DFT results

Mg3Cd in P63/mmc
functional: DFT (r2SCAN)
current spin polarization (I_maj − I_min)/(I_maj + I_min): 0.0 %

LuPt2Si in Pnma
functional: DFT (r2SCAN)
current spin polarization (I_maj − I_min)/(I_maj + I_min): 0.0 %
lowest Drude plasma frequency in any crystal direction: 2.50 eV
maximum directional plasma frequency ω_p,max: 3.45 eV
ρλ: 22.5 10⁻¹⁶ Ω m²
(ρλ)_min (best transport axis): 18.6 10⁻¹⁶ Ω m²
highest ρλ among the transport axes: 35.9 10⁻¹⁶ Ω m²

SmPtSi in I41md
functional: DFT (r2SCAN)
current spin polarization (I_maj − I_min)/(I_maj + I_min): 0.0 %
lowest Drude plasma frequency in any crystal direction: 3.62 eV
maximum directional plasma frequency ω_p,max: 4.02 eV
ρλ: 15.3 10⁻¹⁶ Ω m²
(ρλ)_min (best transport axis): 13.8 10⁻¹⁶ Ω m²
highest ρλ among the transport axes: 19.6 10⁻¹⁶ Ω m²